r2SCAN+rVV10 run on Cu2Ga2Te3S (C2) finished: heat of formation = -0.39 eV atom⁻¹
perturbation theory (r2SCAN) run on Cu2BeGeS4 (I-42m) finished: electronic dielectric constant supplied to AMSET = 7.9
DFT-r2SCAN run on Na2GeO3 (Cmc21) finished: κL along a at room temperature (BTE, r2SCAN) = 4.31 W/m-K, phonon thermal conductivity along b at room temperature from r²SCAN Boltzmann transport calculations = 4.51 W/m-K, phonon thermal conductivity along the c axis at room temperature from r2SCAN Boltzmann transport calculations = 6.16 W/m-K, phonon MFP at 50% of cumulative κL at room temperature from the Boltzmann transport equation with r2SCAN = 24.6 nm, isotope-pure κph at room temperature, averaged over directions (BTE, r2SCAN) = 5.02 W/m-K, 4ph scattering rate Γ_4ph normalised by the total rate for heat-carrying modes at room temperature (BTE with r2SCAN force constants) = 10.1 %
r2SCAN+rVV10 run on InAsSe3 (Cmc21) finished: calculated electronic band gap = 0.95 eV